DFT results

elementary step (CH₃)₃CNH₂(ad) → CH₃C(CH₂)(CH₃)NH₂(ad) + H(ad) on acac-modified Ru(0001) (ligand density 2.5 nm⁻²), 1.59 nm² cell, acac: acetylacetonate by harmonic transition-state theory on rev-vdW-DF2 (remark: this method missed its lab check on clean surfaces' barriers; may be too fast, as any rise to the separated fragments isn't counted) => lg(k_fwd/s⁻¹) at 200 °C 8.8, lg(k_fwd/s⁻¹) at 300 °C 9.4, lg(k_fwd/s⁻¹) at 400 °C 9.9
the gas-phase ligand exchange Sc(CH3)Br2 + Al(CH3)3 → Sc(CH3)2Br + Al(CH3)2Br by r2SCAN-D4//ωB97X-D3(BJ) (remark: not checked against measurements) => molar reaction enthalpy Δ_rH at T = 298 K 60.4 kJ/mol
amorphous 2:3:1 indium-gallium-zinc oxide, O atom (of a hydroxyl; neighbours In at 2.22 Å (which has 6 O), In at 2.23 Å (6 O), In at 2.27 Å (6 O); H at 0.989 Å; 0.99 Å from the defect) at interstitial H (charge -1; as a hydroxyl; nearest metals In at 2.6 Å, In at 2.7 Å, In at 2.7 Å, In at 2.8 Å and In at 2.9 Å) by LAK ΔSCF on r2SCAN geometries (remark: a learned potential made the glass; it may ionize in a larger cell; metals trap two of the electrons, and in HSE06 such forms are almost never as stable as charge +1; includes a lasting rearrangement of the glass; without the cell's charged background, about 0.2 eV higher per unit of positive charge) => ΔE_B(O 1s) with respect to the pristine-film O average 0.70 eV
non-crystalline In-Zn oxide of metal composition In:Zn = 1:1, Zn atom (bonded to 5 O at 2.04 to 2.18 Å), defect-free, melt-quenched sample 5 by HSE06 on r2SCAN geometries (remark: such values missed their lab check; a learned potential made the glass) => C_Q(⁶⁷Zn) -10.5 MHz